single Sb atom on freestanding pristine graphene
functional: rev-vdW-DF2 on r2SCAN+rVV10 geometries
remark: the same calculation in r2SCAN+rVV10 missed its lab check
binding energy (at its deepest site, against the free atom, positive if bound): 0.18 eV
energy relative to the free atom (at the transition state for passing through): 10.97 eV

one Li atom on free-standing monolayer 1T-PtSe2 with two Se vacancies, one in each face and as close as they can be
functional: rev-vdW-DF2 on r2SCAN+rVV10 geometries
remark: the same calculation in r2SCAN+rVV10 missed its lab check
binding energy (at its deepest site, against the free atom, positive if bound): 2.86 eV
energy relative to an adatom on the pristine sheet (at its deepest site): -0.85 eV

one Y atom on free-standing monolayer h-BN with a four-atom hole (one N and its three neighbours) whose 6 rim atoms are replaced by O
functional: r2SCAN+rVV10
remark: this method missed its lab check
binding energy (at its deepest site, against the free atom, positive if bound): 2.05 eV
energy relative to the free atom (at the transition state for passing through): -1.84 eV
energy relative to bulk Y (at its deepest site): 2.28 eV
energy relative to bulk Y (at the transition state for passing through): 2.49 eV
energy relative to an adatom on the pristine sheet (at its deepest site): -1.44 eV
energy relative to an adatom on the pristine sheet (at the transition state for passing through): -1.23 eV

one Co atom on free-standing graphene with a Stone-Wales defect
functional: r2SCAN+rVV10
remark: this method missed its lab check
binding energy (at its deepest site, against the free atom, positive if bound): 1.29 eV
energy relative to the free atom (at the transition state for passing through): 1.19 eV
energy relative to bulk Co (at its deepest site): 3.61 eV
energy relative to bulk Co (at the transition state for passing through): 6.08 eV
energy relative to an adatom on the pristine sheet (at its deepest site): -0.46 eV
energy relative to an adatom on the pristine sheet (at the transition state for passing through): 2.01 eV